When gaseous SnCl3(NSi2H6) (name: trichloro(disilylamido)tin) is calculated with binary-encounter-Bethe (BEB) theory on Hartree-Fock orbitals with an ωB97M-V threshold (remark: not checked against measurements), the electron-impact ionization rate coefficient (Maxwellian electrons, kT = 2 eV) is 3e-16 m³/s, the electron-impact ionization rate coefficient (Maxwellian electrons, kT = 3 eV) is 3.1e-15 m³/s, the electron-impact ionization rate coefficient (Maxwellian electrons, kT = 5 eV) is 2.5e-14 m³/s and the electron-impact ionization rate coefficient (Maxwellian electrons, kT = 10 eV) is 1.4e-13 m³/s.
We ran DFT-PBEsol on the band of the rock of CH3 bonded to O (4 modes per cell) at the reacting site after the step O-H* + Si(nPr)(OMe)3 → O-Si(nPr)(OMe)2* + MeOH on amorphous SiO₂ with 4.1 OH/nm² (1.5 nm² surface cell) (remark: not checked against measurements; one small patch, and a learned potential made the glass; the product may have lower forms; rough, from few k-points) and found that its infrared intensity (per cell, summed over both in-plane directions) is 120 km/mol.